First-principles data

With r2SCAN with HSE06 band edges, we obtain for Ba-site Cd (CdBa) in rhombohedral TiBaO<sub>3</sub> (remark: the carriers may be the host's own; a charge may not be stable; the host's gap is unsure; the carriers probably lie mostly on the host's atoms) a (2+/0) transition level above the valence band of 0.74 eV and a (2+/0) transition level below the conduction band of 3.22 eV.

Calculations on Cd-site Ir (IrCd) in zinc-blende CdTe with r2SCAN+rVV10 with HSE06 band edges (remark: spin-orbit coupling matters here, and is left out; less sure for a partly filled d or f shell; a charge may not be stable) yield a (2+/+) double donor level above the valence band of 0.29 eV, a (2+/+) double donor level below the conduction band of 1.29 eV, a (+/0) donor level above the valence band of 0.36 eV and a (+/0) donor level below the conduction band of 1.22 eV.

Calculations on Ta-site Na (NaTa) in LiNbO3-type TaLiO<sub>3</sub> with DD-RSH-CAM yield a (0/4-) transition level above the valence band of 2.76 eV and a (0/4-) transition level below the conduction band of 3.78 eV.

Calculations on the N–N complex (NC–NC) in 4H-SiC (P6<sub>3</sub>mc) (minimum-energy configuration at every charge state) with hybrid DFT (HSE06) (remark: the pair may not be bound; one charge is only metastable; not checked against measurements) yield a (2+/+) double donor level above the valence band of 2.80 eV, a pressure coefficient of the energy separation from the VBM up to the (+2/+1) level of 4 meV/GPa and a linear pressure coefficient of E<sub>CBM</sub> − ε(+2/+1) of -2 meV/GPa.